Computed values

VSi2 (P6_222), randomly located oxygen interstitial defects (O_i), 5.8 for every 100 sites of the host lattice, starting from ferromagnetic order by DFT-PBEsol (remark: the interstitials may not be on their most stable site; not fully relaxed) → shortest distance from O to the nearest O 2.20 Å, shortest distance from O to the nearest V 1.84 Å, shortest distance from O to the nearest Si 1.64 Å, shortest distance from V to the nearest V 2.64 Å, shortest distance from V to the nearest Si 2.36 Å, shortest distance from Si to the nearest Si 2.32 Å